Computed values

hexagonal SrNiO3 (P6_3/mmc), (11-20)-plane biaxial strain: +0.8% by AM05 => theoretical energy gap 0.9 eV
monoclinic RuO4 (C2/c), under an applied pressure of 3 GPa by DSH => theoretical energy gap 4.9 eV
monoclinic Cu2Ga2SeTe3 (Cm) by HSE06 => theoretical energy gap 0.6 eV
epsilon-MoO3 by HSE06 => theoretical energy gap 3.2 eV [measured: MoO3 (α, orthorhombic, Pnma): optical gap = 3.1 eV (powder, 298 K, approximate, UV-Vis diffuse reflectance)]
rhombohedral Lu2Te3 (R-3m) by PBE0 => theoretical energy gap 2.2 eV
Y4SnTe4 (C2/m), -1.5% biaxial strain in the (100) plane by PBEsol => theoretical energy gap 0.0 eV
Sn3As4 (P-43m), at 2 GPa by GW (G₀W₀@PBEsol) => theoretical energy gap 0.9 eV
SrCaB4C4 (P4/nbm) by HSE12 => theoretical energy gap 1.1 eV